r2SCAN+rVV10 predicts that AgBi$_2$F$_{12}$ (P$\bar{1}$) has an Ag 4d orbital occupancy per atom of 9.2, a band center ε_4d − E$_{VBM}$ of occupied Ag states of -2.12 eV, a Bi 6s orbital occupancy per atom of 0.9, a band center ε_6s − E$_{VBM}$ of occupied Bi states of -8.84 eV, a Bi 6p orbital occupancy per atom of 0.8 and a band center ε_6p − E$_{VBM}$ of occupied Bi states of -4.23 eV. DFT (r2SCAN) gives Ag2TeO3 (P21/c) an O 2p orbital occupancy per atom of 5.0 and a band center ε_2p − E$_{VBM}$ of occupied O states of -3.43 eV. r2SCAN+U gives Bi$_2$CdCoO$_6$ (P1) a Co 3d orbital occupancy per atom of 7.1, a band center ε_3d − E$_{VBM}$ of occupied Co states of -2.72 eV, an O 2p orbital occupancy per atom of 5.1 and a band center ε_2p − E$_{VBM}$ of occupied O states of -3.05 eV. DFT (r2SCAN) predicts that La2YbRhO6 (P21/c) has an Yb 4f orbital occupancy per atom of 13.1, a band center ε_4f − E$_{VBM}$ of occupied Yb states of -1.64 eV, a Rh 4d orbital occupancy per atom of 7.3, a band center ε_4d − E$_{VBM}$ of occupied Rh states of -2.25 eV, an O 2p orbital occupancy per atom of 4.8 and a band center ε_2p − E$_{VBM}$ of occupied O states of -3.42 eV. DFT (r2SCAN) gives Sc$_2$WRuC$_3$ (Cm) a C 2p orbital occupancy per atom of 3.3 and a band center ε_2p − E$_F$ of occupied C states of -4.06 eV. DFT (r2SCAN) predicts that La2PdCuAs2O2 (P-4m2) has a La 5d orbital occupancy per atom of 1.4, a band center ε_5d − E$_F$ of occupied La states of -4.00 eV, a La 4f orbital occupancy per atom of 0.2, a band center ε_4f − E$_F$ of occupied La states of -3.05 eV, a Pd 4d orbital occupancy per atom of 9.2 and a band center ε_4d − E$_F$ of occupied Pd states of -3.79 eV. r2SCAN+rVV10 gives K$_3$Tl$_2$S$_4$ (C2/c) a K 3p orbital occupancy per atom of 6.0, a band center ε_3p − E$_F$ of occupied K states of -14.61 eV, a Tl 6s orbital occupancy per atom of 1.3, a band center ε_6s − E$_F$ of occupied Tl states of -6.83 eV, a Tl 6p orbital occupancy per atom of 1.4 and a S 3p orbital occupancy per atom of 4.9. DFT (r2SCAN) gives Sc$_2$PdZn$_5$ (Cmcm) a Sc 3d orbital occupancy per atom of 2.1, a band center ε_3d − E$_F$ of occupied Sc states of -1.90 eV, a Pd 4d orbital occupancy per atom of 9.4, a band center ε_4d − E$_F$ of occupied Pd states of -3.46 eV, a Zn 3d orbital occupancy per atom of 10 and a band center ε_3d − E$_F$ of occupied Zn states of -7.54 eV. r2SCAN+U predicts that Mn$_3$SbO$_8$ (P6$_3$mc) has a Mn 3d orbital occupancy per atom of 4.8, a band center ε_3d − E$_F$ of occupied Mn states of -5.30 eV, a Sb 5s orbital occupancy per atom of 0.7, a band center ε_5s − E$_F$ of occupied Sb states of -9.82 eV, a Sb 5p orbital occupancy per atom of 1.0 and a band center ε_5p − E$_F$ of occupied Sb states of -6.55 eV. r2SCAN+rVV10 predicts that LaYGeCl$_2$ (P3m1) has a La 5d orbital occupancy per atom of 1.8, a band center ε_5d − E$_{VBM}$ of occupied La states of -2.57 eV, a La 4f orbital occupancy per atom of 0.2, a band center ε_4f − E$_{VBM}$ of occupied La states of -1.67 eV, an Y 4d orbital occupancy per atom of 1.7 and a band center ε_4d − E$_{VBM}$ of occupied Y states of -2.49 eV. DFT (r2SCAN) gives orthorhombic perovskite SrZrO$_3$ (Pnma) a Zr 4d orbital occupancy per atom of 1.8, a band center ε_4d − E$_{VBM}$ of occupied Zr states of -2.56 eV, an O 2p orbital occupancy per atom of 5.1 and a band center ε_2p − E$_{VBM}$ of occupied O states of -1.50 eV. DFT (r2SCAN) predicts that Ti2Pt2GaSb (I-42d) has a Ga 4p orbital occupancy per atom of 2.6, a band center ε_4p − E$_{VBM}$ of occupied Ga states of -2.41 eV, a Sb 5s orbital occupancy per atom of 1.6, a band center ε_5s − E$_{VBM}$ of occupied Sb states of -10.13 eV, a Sb 5p orbital occupancy per atom of 3.7 and a band center ε_5p − E$_{VBM}$ of occupied Sb states of -3.73 eV.